Simulation summary

[r²SCAN ΔSCF on r²SCAN+rVV10 geometries] amorphous InGaZnO4 with 6.9 OH per nm², surface Ga atom (bonded to 4 O, and to O of the adsorbate; 2.7 Å below the adsorbate-free surface's top heavy atom) beside the adsorbed product of the step O-MoO2Cl* + H2O → O-MoO2(OH)* + HCl (earlier: MoO2Cl2 binds at O-H and loses Cl as HCl), coverage 0.86 per nm² (remark: its lab check passed, but had no case like this; one small patch, and a learned potential made the glass; the surface is metastable, as it has a lower form; its calibration, in a metal, may not carry over; the product may have lower forms): Ga 2p3/2 core-level binding energy (CLBE, from the surface's pre-adsorption vacuum level, aligned to one measured peak) = 1122.12 eV